First-principles data

MEAM (force field) predicts that hexagonal Mn5 Ni1 (P-62m, hexagonal) has a volume of 12.2 Å³/atom.
TASK gives the (100) surface of monoclinic ruthenium dioxide (RuO2) (C2/m, monoclinic) (20.7 Å thick) a density of states within about 0.2 eV of the Fermi level of 0.513 states/eV per atom.
DFT-LDA gives the (11-20) surface of VMo2CrN4 (P3m1) (4.2 Å film) a computed band gap of 0.00 eV.
GGA-PBEsol predicts that the (311) surface of diamond cubic silicon (Fd-3m, cubic) (H-passivated thin film, t = 6.6 Å) has an ionization energy of 5.15 eV.
BEEF-vdW predicts that a two-dimensional structure of monoclinic Mo3 Nb1 S4 Se4 (Cm, monoclinic) (1-layer-thick film) has a work function of 5.86 eV.
HISS gives a Va_Cl^0 center (site 2 of 3) in triclinic Cl3 H1 Mn1 (P-1, triclinic) (cell size N_atoms = 30) (remark: not the ground state; doubtful) a computed widest gap near the Fermi level of 2.535 eV.
PET-OMAD-S (machine-learned potential) gives orthorhombic Lu2 Pd6 Sc3 Y1 (Immm, orthorhombic) an energy of formation of -0.88 eV/atom.
PET-OMat-S (machine-learned potential) predicts that tetragonal Ca1 Hf1 Ir1 (P4/nmm, tetragonal) has a shear modulus (Hill average) of 21.54 GPa, a Young's modulus (Hill average) of 58.43 GPa, an elastic constant C11 of 112.8 GPa, an elastic constant C12 of 71.48 GPa, an elastic constant C13 of 50.13 GPa and an elastic constant C33 of 71.62 GPa.
r²SCAN predicts that orthorhombic In1 Ni1 Pd5 Sn1 (Amm2, orthorhombic) has a density of states within about 0.4 eV of the Fermi level of 0.665 states/eV per atom and an energy of mixing from Ni6InSn and Pd6InSn in the P-6m2 structure of 27.08 meV/atom.
r2SCAN+rVV10 predicts that trigonal Cd2 K1 Na1 Sb2 (P-3m1, trigonal) (remark: doubtful: it includes the strain energy of another functional's geometry) has an energy of formation of -0.44 eV/atom.
DFT-LDA gives S substituting for I in a sheet of SrHI (1 in 8) (remark: doubtful: it includes the strain energy of another functional's geometry) a substitution energy of 2.14 eV.
HSEsol gives rhombohedral Au2 Mg4 Ni1 (R-3m, rhombohedral) a density of states within about 0.2 eV of the Fermi level of 0.301 states/eV per atom.
r2SCAN+SOC gives the (100) surface of orthorhombic La1 Li1 Sn2 (Cmcm, orthorhombic) (11.3 Å thick) a density of states within about 0.2 eV of the Fermi level of 0.401 states/eV per atom.
MACE-MPA-0 (machine-learned potential) predicts that Li substituting for Sn in SnB2O3F2 (P31m) (1 in 8) (remark: doubtful: it includes the strain energy of another functional's geometry) has a substitution energy of -1.06 eV.
PET-OMat-S (machine-learned potential) gives the (110) surface of CrCo5Ga4 (P4/mmm) (8.0 Å film) a surface energy of 1.54 J/m2.
SOGGA11 predicts that a neutral Ni vacancy (next to 2 Fe, 8 Ni and 2 Pt) in MnFePt2Ni12 (P4/mmm) (32-atom cell, from the pure elements) (remark: doubtful: it includes the strain energy of another functional's geometry) has a defect formation energy of 0.83 eV.